Computed values

Formula; Space group; System; Method; Result
Pt₃CuGe₆; R-3m, No. 166; under uniaxial strain of +3% in the [0001] direction, other dimensions fixed; TPSS; density of states within about 0.2 eV of the Fermi level 0.362 states/eV per atom
HfSn₂PtS₈; P3m1, No. 156; (0001) in-plane biaxial strain of +3.6%; DFT-LDA; "median energy of the optical transitions 3.546 eV; energy relative to the unstrained cell 27.19 meV/atom; mean in-plane stress, positive in tension 5.740 GPa"